Computed values

trigonal Ru4Rh3Co5 [P3m1, trigonal]; PBEsol; lattice parameter a: 2.630 Å; cell parameter along the c axis: 24.58 Å